A surface W atom (bonded to 10 W, and to 2 N of the adsorbate; level with the adsorbate-free surface's top heavy atom; one of 2 alike) beside intact adsorbed N2 on clean W(110) surface (coverage 0.88 per nm²) was studied in r²SCAN ΔSCF on r²SCAN+rVV10 geometries (remark: its lab check passed, but had no case like this), where its W 4f7/2 BE (vs. EF, one-point calibration to experiment) equals 31.52 eV, its W 4f7/2 core-level shift with respect to the substrate line equals 0.13 eV, its initial-state term of ΔEB(W 4f7/2) relative to the substrate line equals 0.29 eV and its final-state contribution to the W 4f7/2 core-level shift relative to the substrate peak equals -0.16 eV. Within r²SCAN ΔSCF, a W atom (bonded to 13 W at 2.59 to 3.26 Å; 1.4 Å into the electrode from the electrode's outer plane that the polarization points towards) in a stack of orthorhombic Hf0.5Zr0.5O2 between W(001) electrodes (remark: atoms' shifts narrowly missed their lab check; one small model of the interface) is found to have a W 4f7/2 BE (vs. EF, calibrated to one measured line) of 30.87 eV and a ΔBE (W 4f, vs. electrode-interior mean) of -0.09 eV. A W atom (in F5W; bonded to 5 F, and to Ru of the surface) of the adsorbed product of the step WF6 → WF5* + F* on clean Ru(0001) surface (coverage 0.99 per nm²) was studied in RPBE ΔSCF on r²SCAN+rVV10 geometries (remark: its lab check passed, but had no case like this; its calibration, in a metal, may not carry over; the product may have lower forms; less sure for a transition metal in a compound), where its W 4f7/2 BE (vs. EF, one-point calibration to experiment) equals 33.54 eV.